According to r²SCAN, Y2HfSi (Cm) has a volume of 25 Å³/atom.
According to r²SCAN, K₂NaNi₃O₆ (P1̄, #2) has a calculated least direct gap of 1.25 eV.
According to r²SCAN, Sr₂ZnI₆ (C2/m, #12) has an energy of formation of -1.5 eV/atom.
According to diffusion Monte Carlo on cohesion (with LDA's fixed nodes), Mg₄(BH₄)(BO₃)₂F (P2, #3) has a cohesive energy by diffusion Monte Carlo of 5.04 eV per atom.
At the r²SCAN level, LaNi (Cmcm, #63) shows a density of 7.29 g/cm³, a cohesive energy of 4.55 eV/atom and a states at Fermi level of 0.986 per eV per atom.
At the r²SCAN level, W₃Ru₃Cd (P3̄m1, #164) shows a volume of 15 Å³/atom.
At the r2SCAN+rVV10 level, AgAu2NpSe6 (C2/m) shows a volume of 25 Å³/atom.
At the r²SCAN level, Mn₃Fe₃Ge₂B (P6̄2m, #189) shows a largest atomic moment of 3.08 μB, a magnetisation of 1.72 T, a size of the spin polarisation at Fermi level of 41 % and a lead of parallel spins over the best other order of 25 meV per magnetic atom.
At the r²SCAN level, MnTiN (P4/mmm) shows an energy of formation of -1.2 eV/atom.
According to r²SCAN, ScHfSi (P4/nbm) (remark: the magnetic order is undecided) has a net moment of 0.3 μB/atom.
According to r2SCANh, NaTmZnWO₆ (P2₁, #4) has a density of 7.95 g/cm³.
According to r²SCAN, Fe₃Rh₄In (I4/mmm, #139) has an energy of formation of -0.3 eV/atom.
At the r²SCAN level, SrMnRuO₅ (C2, #5) shows a largest atomic moment of 3.03 μB, a magnetisation of 0.00 T and a lead of parallel spins over the best other order of -137 meV per magnetic atom.
At the r2SCAN+rVV10 level, VSbF₈ (P1, #1) shows a volume of 16 Å³/atom.
According to r²SCAN, MgReF₆ (R3̄, #148) has a shear modulus of 27 GPa and a Young's modulus of 58 GPa.
At the r2SCAN+rVV10 level, CuCdSbSe₃ (P2₁3, #198) shows a bulk modulus of 20 GPa.